Computed values

[vdW-DF3-opt2] trigonal Ca2TeCl2(11-20) slab (space group P-3m1, No. 164), t_film = 9.0 Å: surface energy = 0.56 J/m^2
[DFT-LDA] tetragonal Mg5AgIn4 intermetallic (space group P4/mmm, No. 123), neutral magnesium antisite on the silver site (Mg_{Ag}), 40-atom supercell (remark: doubtful): density of electronic states g(E) within roughly 0.4 eV on either side of the Fermi level = 0.345 states/eV per atom